ωB97M-V/SMD//B3LYP-D4 run on first intermediate in the aqueous cleavage of the Ge-S bond of Ge(OH)3-SGeH3 (a cluster model of sulfur-passivated germanium) by HF, 3 further explicit waters, etchant at 1 mol/L, associative path; at this point: adduct finished: Ge–S(leaving group) Wiberg bond index = 0.91, intrinsic atomic orbital partial charge on the central germanium atom = 1.53 e, partial charge on the leaving sulfur from intrinsic atomic orbital analysis = -0.49 e, Wiberg index of the Ge–F bond just formed = 0.45